DFT results

crystal; symmetry; method; result; observed
MgHg2PAs; P3m1; DFT-PBEsol; "density 8.244 g/cm³; mean distance to the nearest neighbour 2.700 Å; lattice constant a 4.217 Å; lattice constant c 6.950 Å; mean distance from the Hg site to its 7 nearest neighbours 2.882 Å"; -
TiNbS3Se; P3m1; PBE+D3(BJ); "density 4.577 g/cm³; mean distance to the nearest neighbour 2.456 Å; lattice constant a 3.363 Å; lattice constant c 11.70 Å; mean distance from the Nb site to its 6 nearest neighbours 2.474 Å"; -
YAsTeSe; R3m; DFT-PBEsol; "density 5.821 g/cm³; mean distance to the nearest neighbour 2.811 Å; lattice constant a 4.331 Å; lattice constant c 19.52 Å; mean distance from the As site to its 3 nearest neighbours 2.598 Å"; -
Heusler MnNi2Sb; Fm-3m; DFT-PBE; "density 8.763 g/cm³; mean distance to the nearest neighbour 2.625 Å; lattice constant a 6.063 Å; mean distance from the Ni site to its 8 nearest neighbours 2.625 Å"; a = 6.013 Å (Cu2AlMn type (L21))
cubic perovskite KPbBr3; Pm-3m; DFT-r2SCAN; "density 3.891 g/cm³; mean distance to the nearest neighbour 3.205 Å; lattice constant a 5.920 Å; mean distance from the Br site to its 2 nearest neighbours 2.960 Å"; -
GaAlSb2; P-4m2; DFT-PBEsol; "density 4.876 g/cm³; mean distance to the nearest neighbour 2.657 Å; lattice constant a 4.345 Å; lattice constant c 6.138 Å; mean distance from the Sb site to its 4 nearest neighbours 2.660 Å"; -
Sn2SH2; C2/m; rev-vdW-DF2; "density 4.776 g/cm³; mean distance to the nearest neighbour 2.107 Å; lattice constant a 9.114 Å; lattice constant b 7.482 Å; lattice constant c 5.547 Å; β of the conventional cell 93.45 °"; -
Mg2STe; P3m1; DFT-PBEsol; "density 3.146 g/cm³; mean distance to the nearest neighbour 2.532 Å; lattice constant a 4.278 Å; lattice constant c 6.936 Å; mean distance from the Mg site to its 4 nearest neighbours 2.623 Å"; -
LiAs; P4/mmm; DFT-PBEsol; "density 4.317 g/cm³; mean distance to the nearest neighbour 2.805 Å; lattice constant a 2.805 Å; lattice constant c 4.001 Å; mean distance from the As site to its 12 nearest neighbours 2.813 Å"; LiAs (monoclinic, P21/c): density = 3.77 g/cm³ (X-ray)
HfNb2O6; I4/mmm; DFT-PBEsol; "density 8.294 g/cm³; mean distance to the nearest neighbour 2.148 Å; lattice constant a 3.525 Å; lattice constant c 14.83 Å; mean distance from the Nb site to its 8 nearest neighbours 2.147 Å"; -
TiSiCSn; Pmm2; rev-vdW-DF2; "density 4.940 g/cm³; mean distance to the nearest neighbour 2.145 Å; lattice constant a 3.042 Å; lattice constant b 3.187 Å; lattice constant c 7.166 Å; mean distance from the Ti site to its 6 nearest neighbours 2.867 Å"; -
rock salt MgSe; -; DFT-PBEsol; "density 4.243 g/cm³; mean distance to the nearest neighbour 2.724 Å; lattice constant a 5.448 Å; mean distance from the Mg site to its 2 nearest neighbours 2.724 Å"; density = 4.21 g/cm³ (rock salt), a = 5.45 Å (rock-salt, 298 K)